* magnesium palladium telluride Mg2Pd9Te [P4/mmm]: r²SCAN volume 15.7 Å³ per atom
* Yb6NpO12 [R-3]: r²SCAN+U volume 13.4 Å³ per atom
* Ti4SnSiN2 [P-6m2]: r²SCAN volume 13.3 Å³ per atom
* Sc4PTe2S [P2/m]: r²SCAN volume 21.6 Å³ per atom
* CaLa3 intermetallic [P4/mmm]: r²SCAN volume 39.4 Å³ per atom
* rubidium thallium rhodium bromide Rb2TlRhBr6 [Fm-3m]: r²SCAN+rVV10 volume 33.1 Å³ per atom
* TmAgPb intermetallic [P-62m]: r²SCAN volume 23.8 Å³ per atom
* Ce3PN5 [I4/mcm]: r²SCAN volume 13.3 Å³ per atom
* mercury beryllium oxide HgBeO2 [I-42d]: r²SCAN volume 10.8 Å³ per atom
* C7H11Cl4N2Sb [C2/c]: r²SCAN+rVV10 volume 12.2 Å³ per atom
* C10H10F6N2PPd [P-1]: r²SCAN+rVV10 volume 9.8 Å³ per atom
* PtZn8Ga2 [C2/m]: r²SCAN volume 15.8 Å³ per atom
* hafnium palladium bismuth antimonide Hf3Pd4Bi2Sb2 [I-42m]: r²SCAN volume 23.4 Å³ per atom
* CsAg2SbSe4 [I222]: r²SCAN+rVV10 volume 31.2 Å³ per atom
* RaGdCuO2(BO3) [P4bm]: r²SCAN volume 12.8 Å³ per atom
* MgAu5In2 intermetallic [I4/mmm]: r²SCAN volume 18.6 Å³ per atom